According to DFT (PBEsol), Zn$_{3}$PbSeTe$_{3}$ [#25] has a hole mass (harmonic mean over directions) of 0.551 m_e.
According to vdW-DF3-opt2, CaS3 [Aea2] has a hole mass (harmonic mean over directions) of 0.641 m_e.
According to mBJ, the Li-Mg-Zn-Bi compound Li$_{2}$MgZnBi$_{2}$ [#115] has a hole mass (harmonic mean over directions) of 0.103 m_e.
According to DFT (PBEsol), the barium platinum oxide Ba$_{2}$PtO$_{4}$ [#65] (remark: doubtful: the gap is so narrow that the bands may be inverted) has a hole mass (harmonic mean over directions) of 1.085 m_e.
According to PBEsol+U+SOC, the yttrium rhodium hydride YRhH$_{6}$ [#166] has a hole mass (harmonic mean over directions) of 0.221 m_e.
According to N12, Cu$_{3}$Rb$_{2}$KAsP [#160] has a hole mass (harmonic mean over directions) of 1.139 m_e and an energy of mixing from KRb2Cu3P2 and KRb2Cu3As2 in the R-3m structure of 0.687 meV/atom.
At the HSE06 hybrid DFT level, Sr5Ca3Ru2N8 [P1] shows a hole mass (harmonic mean over directions) of 1.593 m_e.
According to DFT (PBEsol), In$_{2}$MgGeN$_{4}$ [#82] has a hole mass (harmonic mean over directions) of 0.330 m_e, a shear modulus (Hill average) of 67.67 GPa, a Young's modulus (Hill average) of 175.7 GPa, an elastic constant C11 of 194.1 GPa and an elastic constant C12 of 121.8 GPa.